Within G0W0 with spin-orbit coupling, YGG (Y3Ga5O12) is found to have a calculated energy band gap of 6.03 eV. As measured, it has a band gap of 6.6 eV (garnet, 298 K).

monoclinic Cu2B2SeS3 in #5 was studied in HSE06, where its calculated energy band gap equals 2.57 eV.

AlCrSbO6 in P-421m was studied in HSE06, where its calculated energy band gap equals 0.79 eV.

CaLa2S4 in I-42d was studied in G0W0 with spin-orbit coupling, where its calculated energy band gap equals 3.56 eV. Measurements on CaLa2S4 (Th3P4 type, I-43d) find a band gap of 2.7 eV (powder).

Within HSE06, TlSe-type InGaSe2 in #140 is found to have a calculated energy band gap of 0.12 eV.

Within HSE06, monoclinic NaGa5O8 in #8 is found to have a calculated energy band gap of 4.26 eV.

cubic PoO2 in #225 was studied in HSE06, where its calculated energy band gap equals 2.58 eV.

cubic LiRhO2 was studied in HSE06, where its calculated energy band gap equals 3.43 eV.

Within DD-RSH-CAM with spin-orbit coupling, orthorhombic InAsSe in #55 is found to have a calculated energy band gap of 1.59 eV.

Pd2P2O7 in C2/c was studied in GW (G₀W₀@HSE06), where its calculated energy band gap equals 4.28 eV.

hexagonal Hf3Ti2Ga3 in #193 was studied in r2SCAN, where its calculated energy band gap equals 0.00 eV.

Within HSE06, rhombohedral LaAgO2 in #166 is found to have a calculated energy band gap of 4.23 eV.

Within r2SCAN, cubic Ba6ZrO8 in #225 is found to have a calculated energy band gap of 3.02 eV.

monoclinic Tl2Ag2ThSe4 in #12 was studied in HSE06, where its calculated energy band gap equals 1.63 eV.

Within r2SCAN+U, TlFeF6 in R-3 is found to have a calculated energy band gap of 3.21 eV.

Within r2SCAN+rVV10, monoclinic Bi2AsS2 in #12 is found to have a calculated energy band gap of 0.45 eV.